Calculated properties

Crystal	System	Method	Remark	Core-level W 4f7/2 binding energy (from the Fermi level, calibrated to one measured line) [eV]	Core-level W 4f7/2 binding-energy shift (relative to the substrate's own line) [eV]
adsorbate-free W(110)	surface W atom (bonded to 10 W, and to C and Al of the adsorbate; 0.1 Å above the adsorbate-free surface's top heavy atom; one of 2 alike) beside intact adsorbed AlMe3, adsorbed at an areal density of 0.88/nm²	RPBE ΔSCF on r²SCAN+rVV10 geometries	its lab check passed, but had no case like this; at best metastable, as a reacted form is lower	31.24	-0.15